We ran transition-state theory on ωB97M-V//r2SCAN+rVV10 on the reaction O-H* + MoO2Cl2 → O-MoO2Cl* + HCl at a full inhibitor layer of hexamethyldisilazane (bound by SiMe3(NHSiMe3) + H* → SiC3H9* + SiC3H11N; 2.8 per nm²) on amorphous SiO2 film surface with an areal OH density of 4.1/nm² (A = 1.45 nm², P = 10 Pa) (remark: not checked against measurements; one patch of a glass that a learned potential made; the slab has a lower form; with estimated vibrations) and found that its log10 of the net rate per site in s⁻¹ at 250 °C, ignoring competing reactions is -7.4, its log10 of the net rate per site in s⁻¹ at 400 °C, ignoring competing reactions is -6.1 and its log10 of the net rate per site in s⁻¹ at 550 °C, ignoring competing reactions is -5.1.
When the reaction N-H* + Hf(NMe2)4 → N-Hf(NMe2)3* + HNMe2 (Hf(NMe2)4 = tetrakis(dimethylamido)hafnium) on OH/NH-covered β-Si3N4(0001), with 6.0 OH nm⁻² and 6.0 NH nm⁻² (A = 1.50 nm², P = 10 Pa) is calculated with transition-state theory on optB88-vdW//r2SCAN+rVV10 (remark: r2SCAN+rVV10 missed its lab check on sticking probabilities; an upper limit; from a constrained structure, not a true saddle; other bonds change too; the final products' energy is unknown; the product isn't quite the equation's; the slab has a lower form; with estimated vibrations), the log10 of the net rate per site in s⁻¹ at 150 °C, ignoring competing reactions is 2.2, the log10 of the net rate per site in s⁻¹ at 250 °C, ignoring competing reactions is 1.3, the log10 of the net rate per site in s⁻¹ at 350 °C, ignoring competing reactions is 0.6 and the log10 of the net rate per site in s⁻¹ at 450 °C, ignoring competing reactions is 0.2.
When the reaction Hf(OtBu)4 → Hf(OtBu)3* + OtBu* (Hf(OtBu)4 = tetrakis(tert-butoxo)hafnium) at a full inhibitor layer of acetylacetone (enol) (bound by Hacac → C5H7O2* + ½ H2; 2.7 per nm²) on bare W(110) (1.48 nm² cell, gas at 10 Pa) is calculated with transition-state theory on optB88-vdW//r2SCAN+rVV10 (remark: not checked against measurements; from a constrained structure, not a true saddle; the final products' energy is unknown; the inhibitors move aside, over an unknown barrier; with estimated vibrations), the log10 of the net rate per site in s⁻¹ at 150 °C, ignoring competing reactions is -48.8, the log10 of the net rate per site in s⁻¹ at 250 °C, ignoring competing reactions is -40.8 and the log10 of the net rate per site in s⁻¹ at 350 °C, ignoring competing reactions is -35.4.
When the reaction RuO4 → RuO3* + O* at a full inhibitor layer of methanesulfonic acid (bound by MeSO3H → CH3SO3* + ½ H2; 5.7 per nm²), less one molecule per cell, on clean (0001) facet of Ru (A = 1.57 nm², P = 10 Pa) is calculated with transition-state theory on optB88-vdW//r2SCAN+rVV10 (remark: not checked against measurements; from a constrained structure, not a true saddle; its electronic state is in doubt; the inhibitors move aside, over an unknown barrier; the product can fall back, so it assumes a further step that takes 1 s; with estimated vibrations), the log10 of the net rate per site in s⁻¹ at 150 °C, ignoring competing reactions is 0.6, the log10 of the net rate per site in s⁻¹ at 250 °C, ignoring competing reactions is 0.6 and the log10 of the net rate per site in s⁻¹ at 350 °C, ignoring competing reactions is 0.6.